Simulation summary

Task: estimate the r2SCAN+rVV10 result for the band of the N-H stretch of hydrogen-bonded NH bonded to three Ga (6 modes per cell) on GaN(10-10), with one F on each top Ga and one H on each top N (1.0 nm² cell).
Answer: lowest harmonic normal-mode frequency within the band 3356 1/cm and upper end of the band's harmonic frequency range 3362 1/cm

Q: What does r2SCAN+rVV10 give for the band of the symmetric C-H stretch of CH3 bonded to Si (3 modes per cell) at the reacting site after the step O-H* + SiMe3Cl → O-SiMe3* + HCl on a-SiO₂ (4.1 OH/nm²) (1.5 nm² cell) (remark: such values missed their lab check in r2SCAN+rVV10; one small patch, and a learned potential made the glass; the product may have lower forms)?
A: The lowest harmonic normal-mode frequency within the band is 2994 1/cm and the upper end of the band's harmonic frequency range is 3018 1/cm.

Task: estimate the r2SCAN+rVV10 result for the band of the bend of OH bonded to two Ga (the 3rd highest in wavenumber of 6 such; 2 modes per cell) on hydroxyl-terminated beta-Ga₂O₃(010) with 5.8 terminal and 5.8 bridged OH per nm² (1.4 nm² cell) (remark: such values missed their lab check in r2SCAN+rVV10; noisy force constants).
Answer: lowest harmonic normal-mode frequency within the band 1099 1/cm and upper end of the band's harmonic frequency range 1105 1/cm

Q: What does r2SCAN+rVV10 give for the band of the antisymmetric C-H stretch of CH3 bonded to Si (6 modes per cell) at the reacting site after the step O-H* + SiMe3(NMe2) → O-SiMe3* + HNMe2 on hydroxylated MgO(111), with 13.1 bridging OH per nm² (0.9 nm² cell) (remark: such values missed their lab check in r2SCAN+rVV10; the product may have lower forms)?
A: The lowest harmonic normal-mode frequency within the band is 3068 1/cm and the upper end of the band's harmonic frequency range is 3080 1/cm.